DFT results

According to HSE06-D3(BJ)//r2SCAN+rVV10, the reaction Zn-O-H* + Sn(NMe2)4 → Zn-O-Sn(NMe2)3* + HNMe2 (next cycle's ligand exchange; following O-H* + ZnMe2 → O-ZnMe* + CH4 and then O-ZnMe* + H2O → O-Zn(OH)* + CH4; the grafted Zn is bonded to one O and one OH of the surface) on hydroxylated α-cristobalite SiO₂(101) (single silanols, 4.9 OH/nm²) (A_cell = 1.63 nm²) (remark: not checked against measurements) has an adsorption energy before reaction (negative if bound) of -1.82 eV, a reaction energy (from the separated reactants to the separated products) of -1.11 eV, a reaction energy (from the separated reactants to the separated products, at the best site found) of -1.19 eV, a reaction energy (from the separated reactants to the adsorbed products, before desorption) of -1.87 eV and a desorption energy of the gaseous product of 0.75 eV.
At the RPBE//r2SCAN+rVV10 level, the reaction Si-H* + Ti(C5Me5)(OMe)3 → Si-Ti(C5Me5)(OMe)2* + MeOH (ligand exchange on a hydrogen-ended surface) on H-terminated Si(100)-(2×1) with one H per dimer atom (A_cell = 1.18 nm²) (remark: not checked against measurements) shows an adsorption energy before reaction (negative if bound) of 0.69 eV, a reaction energy (from the separated reactants to the separated products) of 1.63 eV, a reaction energy (from the separated reactants to the separated products, at the best site found) of 1.54 eV, a reaction energy (from the separated reactants to the adsorbed products, before desorption) of 2.29 eV and a desorption energy of the gaseous product of -0.67 eV.
According to rev-vdW-DF2//r2SCAN+rVV10, the reaction SbCl3(g) → SbCl2* + Cl* (dissociative adsorption) at two bonded surface atoms (bare Ge and bare Ge) on otherwise H-saturated Ge(110) (in-plane supercell area 1.36 nm²) (remark: not checked against measurements) has an adsorption energy before reaction (negative if bound) of -0.50 eV and a reaction energy (from the separated reactants to the product) of -1.66 eV.
At the HSE06-D3(BJ)//r2SCAN+rVV10 with a ωB97M-V cluster correction level, the etch step (*N)SiF3 + HF(g) → *NH + SiF4(g) (HF breaking the last Si-N back bond; once the site has reacted with 2 HF; the site also has a dative bond to *NH2) on NH₂/NH-terminated β-Si₃N₄(101̄0) (4.5 NH₂/nm², 4.5 NH/nm²) (A_cell = 1.32 nm²) (remark: not checked against measurements) shows an adsorption energy before reaction (negative if bound) of -0.77 eV, a reaction energy (from the separated reactants to the separated products) of -0.31 eV, a reaction energy (from the separated reactants to the adsorbed products, before desorption) of -1.38 eV and a desorption energy of the gaseous product of 1.07 eV.